At the r²SCAN+rVV10 level, the reaction P=O + H2 → P(H)-OH of one molecule with one P=O bond in B/P co-doped amorphous silica (3 B and 2 P per 14 Si, Si₂₈B₆P₄O₇₅ supercell) (at one 1.45 Å bond picked for a low product, with the attacked P bonded to 4 O, and the double bond's O to 1 P, in the product) (remark: the glass is a bond-switching model) shows a distance from the attacked P to the double bond's O of 1.59 Å, a P(attacked)–H(attacking, from the molecule) distance of 1.41 Å, a H(attacking)–H(transferred) distance of 2.08 Å and a d(O_double bond–H_transferred) of 0.98 Å.